DFT results

I(ads) on tetragonal MoSi2(112) with Si termination and 14.5 O(ads) per nm² already present, 1.24 nm² of surface per periodic cell by optB88-vdW//rev-vdW-DF2 (remark: the same calculation in rev-vdW-DF2 missed its lab check on clean surfaces; the surface itself rearranges; the layer rearranges into a lower form than its reference; the layer has a lower arrangement that the search missed; may include a further rebuilding of the surface) -> surface binding energy of the adsorbate, Eb (negative if bound) -3.61 eV, E_ads − E_ads(clean surface), positive if weaker -0.88 eV